Computed values

Compound & Symmetry & Method & Result \\
\hline
orthorhombic Ba₂AuF₆ & Cmce, #64 & r2SCAN & volume 16.9 Å³ per atom \\
Y2AgTe & Cmcm & r2SCAN+rVV10 & wavelength (dip in reflectance) 440 nm; reflectance (dip in reflectance) 26 % \\